Formula & Symmetry & Case & Method & Calculated E$_g$ (direct) [eV] \\
\hline
trigonal ordered Ge$_{0.125}$Si$_{0.875}$C & P3m1, No. 156 & applied [1-100]–[0001] shear of +1.5% & HSE06@PBE & 4.351 \\